Computed values

Task: estimate the r2SCAN result for GeMo2N4 in Cm, no. 8.
Answer: density 7.04 g/cm³, energy above competing phases 37 meV/atom and cohesive energy 5.29 eV/atom